Computed values

A top La atom (originally bonded to 9 F) carrying 3 CH3 (the surface has 3 F fewer) on LaF3(0001) (1.33 nm² supercell) was studied in r2SCAN+rVV10, where its Bader charge of the La atom equals 2.24 e, its total Bader charge of the ligands equals -1.98 e, its outward displacement of the La atom equals 0.05 Å, its length of the La atom's shortest bond to the surface equals 2.39 Å and its number of the La atom's remaining bonds to the surface equals 6.

Within GGA-PBEsol, B substituting for Si at the Σ5 (310)[001] symmetric tilt grain boundary in fluorite NiSi2 (one solute atom per 0.92 nm²) (remark: not checked against measurements; the fracture surfaces are metastable; the cut leaves faces that lie above the crystal's plain ones) is found to have a Rice-Wang change in the work of separation per solute atom (negative if embrittling) (solute at its most stable site on either fracture surface) of 0.00 eV.

Within r2SCAN with half a core hole, an O atom (neighbours Zn at 1.88 Å (which has 4 O), Zn at 2.00 Å (5 O), Zn at 2.05 Å (4 O), In at 2.16 Å (6 O)) in amorphous In-Ga-Zn oxide (In:Ga:Zn = 1:3:6) (defect-free, quenched sample 4, rearranged to a lower form, 1 eV broadening, energy scale calibrated to ZnO's measured peak) (remark: not checked against measurements; a learned potential made the glass) is found to have a peak cross-section of the O K-edge absorption (1st of 3 peaks) of 0.92 Mb, a peak cross-section of the O K-edge absorption (2nd of 3 peaks) of 1.08 Mb and a peak cross-section of the O K-edge absorption (3rd of 3 peaks) of 0.51 Mb.

the gas-phase dissociation nPrSH⁺ → CH2CH2SH⁺ (rearranged) + CH3 (parent molecule: 1-propanethiol) was studied in ωB97M-V//ωB97X-D3(BJ) (remark: not checked against measurements), where its dissociation energy at 0 K equals 1.33 eV.

CH2CHCH(CH2)O on the (110) surface of molybdenum was studied in rev-vdW-DF2 (remark: this method missed its lab check), where its formation energy (against CH4(g), H2O(g) and H2(g)) equals 1.95 eV.

the gas-phase reaction CH3C(CH3)2CH3 → CH3C(CH3)CH3 + CH3 was studied in PBE0-D3(BJ), where its reaction enthalpy at 298 K equals 345.6 kJ/mol and its reaction entropy at 298 K and 1 bar equals 203 J/(mol K).

Within r2SCAN+rVV10, the reaction Si3H8(g) → Si2H5* + SiH3* (dissociative adsorption) at the two atoms of one dimer (bare Si and bare Si) on hydrogen-passivated (2×1) reconstruction of the silicon (001) surface, outside the reaction site (2.36 nm² supercell) is found to have a zero-point correction to the activation barrier (from the adsorbed state) of -0.04 eV, a zero-point correction to the transition-state energy (relative to the separated reactants) of 0.00 eV, a zero-point correction to the adsorption energy before reaction of 0.03 eV and a zero-point correction to the reaction energy (from the separated reactants to the product) of 0.05 eV.

the gas-phase dissociation MoCp(allyl)⁺ → MoCp⁺ + allyl was studied in ωB97M-V//ωB97X-D3(BJ) (remark: not checked against measurements; a ground state's spin is unsure), where its dissociation energy at 0 K equals 3.46 eV.

Within r2SCAN+rVV10, H2S on clean GaAs(110) (associative (non-dissociative) adsorption at 0.74 nm⁻²) (remark: this method missed its lab check) is found to have an adsorption energy (negative if bound) of -0.86 eV.

Within r2SCAN+rVV10, a free-standing (110) film of 6 cation layers cut from non-polar orthorhombic (Pbcn) HfO2 (indexed on a 4.9 × 5.7 × 5.2 Å cell, bare) (remark: not checked against measurements) is found to have an effective coordination number in cation layer 1 (counted from the surface, mean of both faces) of 5.3, an effective coordination number in cation layer 2 (counted from the surface, mean of both faces) of 5.9 and an effective coordination number in cation layer 3 (counted from the surface, mean of both faces) of 5.9.

Within r²SCAN, N on O's site in InGaZnO4 (P2/m) (with its cations ordered, on the O site with 2 Ga + 2 Zn neighbours at a mean 1.99 Å, net spin 2 μB at charge +3 and 1 μB at charge +2) (remark: one charge is never the lowest (negative U); the spin is unsure; from an extrapolated curve; such barriers missed their lab check, and real ones can be far lower) is found to have a classical capture barrier from the configuration-coordinate curves (electron capture at charge +3) of 0.02 eV, a Marcus capture barrier (electron capture at charge +3) of 0.04 eV and a Marcus capture barrier (hole capture at charge +2) of 0.23 eV.

the hexagonal niobium disilicide(10-11) surface (#181) (outer planes as cut: Si/NbSi/Nb/NbSi at depths of 0.0/0.5/1.1/1.7 Å) was studied in rev-vdW-DF2 (remark: not checked against measurements), where its work function equals 4.7 eV. Experimentally, NbSi2 (P6222) has a work function of 4.18 eV (298 K).

Within ωB97M-V/SMD//B3LYP-D4, aqueous-phase H2O2 oxidation of the Ge-H bond in the GeH(GeH3)F-H cluster model of Ge (explicit solvation by 3 extra waters, 1 molar etchant, oxidation in more than one elementary step) (remark: this method missed its lab check; the change with temperature is unreliable; probably too high, as this functional overestimates saddles with a long O-O bond; ωB97M-V's barriers for Ge and SiGe are far above those from measured etch rates) is found to have a Gibbs energy barrier at 80 °C (largest rise from the reactants or any minimum reached first) of 154.1 kJ/mol and a log10 of the Eyring rate per bond in s⁻¹ (80 °C, 1 mol/L of etchant) of -9.9.

A Ga atom (bonded to 4 O; to 5 O without the defect; 3.86 Å from the defect) at interstitial H (charge +1; as a hydroxyl; nearest metals Ga at 2.6 Å, In at 2.6 Å, In at 2.6 Å, In at 3.0 Å and Zn at 3.2 Å) in amorphous In-Ga-Zn oxide (In:Ga:Zn = 3:1:1) was studied in r²SCAN (remark: not checked against measurements; a learned potential made the glass; without the cell's charged background, about 0.2 eV higher per unit of positive charge; with the core hole its sign may differ), where its initial-state Ga 1s binding-energy shift (relative to its element's mean in the defect-free film) equals 0.23 eV and its initial-state Ga 1s binding-energy shift (relative to the same atom without the defect) equals 0.12 eV.

P42/nmc-phase ZrO2 whose cation sites are 6.25% Gd and whose O sites are 1.56% vacant, the vacancies compensating the dopant (in-plane lattice fixed to the polar phase's (001) plane at 0% biaxial strain, most stable orientation of this phase, one Zr30Gd2O63 special quasirandom structure) was studied in r²SCAN (remark: not checked against measurements), where its shortest edge of the pseudocubic cell equals 5.099 Å, its middle edge of the pseudocubic cell equals 5.112 Å and its longest edge of the pseudocubic cell equals 5.292 Å.

Sn on Ga's site with added H near the interface of amorphous HfO2 on amorphous InGa3Zn2O8 (1.4 Å into the amorphous InGa3Zn2O8 from interface 1) was studied in r²SCAN (remark: one site in one model; includes a wider rearrangement of the stack; the passivant doesn't stay bonded at the defect; not checked against measurements), where its binding energy (positive if bound) relative to a free H atom (Fermi level at the VBM of amorphous InGa3Zn2O8) equals 5.66 eV, its binding energy (positive if bound) relative to a free H atom (Fermi level at mid-gap of amorphous InGa3Zn2O8) equals 4.80 eV and its binding energy (positive if bound) relative to a free H atom (Fermi level at the CBM of amorphous InGa3Zn2O8) equals 3.95 eV.